Simulation summary

- single Sb atom on free-standing monolayer 1H-TaS₂ with one S of the top layer substituted by O, at the saddle point for penetration through the sheet: rev-vdW-DF2 nearest-neighbour Sb–O distance 2.36 angstrom